Formula & Symmetry & Case & Method & Remark & Result \\
\hline
Ge substituting for Cu at the Σ5 (310)[001] symmetric tilt grain boundary in fcc Cu & - & one Ge atom per 0.20 nm² of boundary, pulled along its normal at 0 K with the lateral lattice held, 40-site bicrystal 3.6 Å across at its narrowest with boundaries 12 Å apart & RPBE & not checked against measurements; usually a few % past an instability & σ_ideal (peak normal tensile stress) 10.3 GPa \\
NbN & Fm-3m & under a constant hydrostatic tension of 2 GPa, in tension along [100], other stresses relaxed, stress and strain counted from the hydrostatic state & RPBE & not checked against measurements; in r2SCAN the structure is unstable, or nearly so, even before it's strained; earlier instabilities weren't tested & ideal tensile strength (first maximum of the true stress) 23.9 GPa; engineering tensile strain at peak stress 12.5 % \\
elemental silver & Fm3̄m & under [100] uniaxial tensile stress & r2SCAN & this method missed its lab check; in r2SCAN an instability sets in before the peak & ideal tensile strength (first maximum of the true stress) 13.9 GPa; ideal strength to Young's modulus ratio 0.338 \\
Mo & Im-3m & ordered alloy with Li on 1 of 16 Mo sites, neutral Mo15Li cell of symmetry Pm-3m, in tension along [100], other stresses relaxed & PBEsol & not checked against measurements; earlier instabilities weren't tested & ideal tensile strength (first maximum of the true stress) 26.1 GPa; engineering tensile strain at peak stress 12.5 %; change in ideal tensile strength relative to the pure host -13.3 % \\
symmetric [12̄10]-tilt grain boundary on (202̄1) in hcp Ru & - & tension normal to the boundary at 0 K, lateral lattice fixed, 44-site bicrystal, minimum width 2.7 Å, boundary spacing 13 Å, 450 eV cutoff & PBEsol & not checked against measurements; usually a few % past an instability & σ_ideal (peak normal tensile stress) 39.3 GPa \\
aluminium arsenide & F4̄3m & under [221] uniaxial tensile stress & RPBE & the same calculation in r2SCAN missed its lab check & ideal tensile strength (first maximum of the true stress) 12.4 GPa \\